Computed values

| compound | system | functional | remark | result |
|---|---|---|---|---|
| substitutional N on the O site in the TiN(001)/m-HfO₂(010)/TiN(001) metal–insulator–metal stack | in monoclinic HfO₂, 4.3 Å from the outermost electrode layer at interface 1, site with 3 Hf nearest neighbours, areal density 9.4×10¹³ cm⁻² | r²SCAN | one site in one model; includes another atom's leaving its site; includes a wider rearrangement of the stack; not checked against measurements | formation energy with the electron reservoir at the electrode Fermi level and N₂ and O₂ molecules as the atomic reservoirs 1.86 eV |
| α-cristobalite SiO2(101) with 4.9 single silanols per nm² | C atom (in C2H8NSi; bonded to 2 H, N and C) of the adsorbed product of the step O-SiH2(NEt2)* → O-SiH2(NHEt)* + CH2=CH2 (earlier: SiH2(NEt2)2 binds at O-H and loses NEt2 as HNEt2), coverage 0.61 per nm² | r2SCAN ΔSCF on r2SCAN+rVV10 geometries | its lab check passed, but had no case like this; the product may have lower forms | carbon 1s ionisation energy referred to the adsorbate-free surface's vacuum level after calibration against a single measured line 291.70 eV |